DFT results

## PSF3 (space group P21/c)
r2SCAN+rVV10 results
mean P Bader volume: 4.8 Å^3
mean S Bader volume: 36.8 Å^3
mean F Bader volume: 16.0 Å^3

## Sc3RuCu2 (space group Cmmm), 99Ru Mössbauer resonance
r2SCAN meta-GGA results
isomer shift (IS) at the Ru site relative to Ru metal: 0.08 mm/s
quadrupolar coupling constant at the Ru nucleus: 0.14 mm/s
Vzz at the Ru nucleus: 1.75 ×10²¹ V/m²
electric field gradient asymmetry η at the ruthenium nucleus: 0.26

## Pr5Si3N9 (space group Cmce)
HSE06 hybrid DFT results
remark: 4f levels left out
calculated band-gap energy: 2.69 eV

## K2ZrBr2Cl4 (space group C2/m)
r2SCAN+rVV10 results
me* (⊥ bc): 2.0 m_e
effective electron mass in the c direction: 4.0 m_e
electron effective mass along b: 4.1 m_e

## Tl2PuSe3 (space group C2/m)
r2SCAN+rVV10 results
calculated Eg^dir: 0.14 eV
bandgap calculated with spin–orbit coupling (SOC): 0.11 eV

## Mg5Ag4Sn (space group P4/mmm), 119Sn Mössbauer spectrum
r2SCAN meta-GGA results
Sn IS vs. CaSnO3 or SnO2: 2.50 mm/s
Sn Mössbauer ΔEQ: 0.46 mm/s
Vzz at the Sn nucleus: -5.53 ×10²¹ V/m²
electric field gradient asymmetry η at the tin nucleus: 0.00

## Ba2PdZn2 (space group C2/m)
r2SCAN meta-GGA results
density of states at the Fermi energy: 0.60 per eV per atom

## Sc8SnSb5 (space group I-4)
r2SCAN meta-GGA results
remark: metallic, and in good metals electrons carry most of the heat
Pugh ratio (K/G): 1.97
longitudinal speed of sound: 4.84 km s⁻¹
shear-wave speed cs: 2.66 km s⁻¹
Debye-averaged speed of sound: 2.97 km s⁻¹
Debye temperature: 308 K
minimal lattice thermal conductivity (k_min): 0.69 W/m-K